Simulation summary

DFT (PBEsol) gives Y2In2Se3S3 (No. 1) a mean electronic relative permittivity of 8.839 and a long-wavelength refractive index (mean over directions) of 2.973.
AM05 gives Sr2AuCu (Fm-3m) a bulk modulus of 37 GPa.
WC gives NiAu3 (No. 194) a density of states within about 0.2 eV of the Fermi level of 0.636 states/eV per atom and an energy relative to the P4/mmm structure of 51.66 meV/atom.
DFT (PBEsol) gives Zn4N2BrI (No. 166) (remark: without LO-TO splitting) a top optical phonon of 400 cm⁻¹.
r2SCAN+D3(BJ) predicts that SnPtS3Se (No. 8) (+3% uniaxial strain along [001]) has a lattice constant a of 13.00 Å, a lattice constant b of 3.617 Å, a lattice constant c of 6.475 Å, a density of 6.062 g/cm³, a mean distance to the nearest neighbour of 2.456 Å and a shortest distance from Sn to its first shell of neighbours of 2.562 Å.
HSEsol gives IrNiCuAl (F-43m) (on the lattice of IrPtCuAl) a density of states within about 0.2 eV of the Fermi level of 0.317 states/eV per atom, a spin polarisation near the Fermi level of -23.52 % and a largest spin moment on one atom of 0.695 μB.
r2SCAN+rVV10 predicts that In2SnF4 (No. 139) (remark: without LO-TO splitting) has a top optical phonon of 335 cm⁻¹.
r2SCAN meta-GGA predicts that AlRhF6 (R-3) (-1.5% uniaxial strain along [1-100]) has an energy relative to the unstrained cell of 0.568 meV/atom and a uniaxial stress, positive in tension of -1.107 GPa.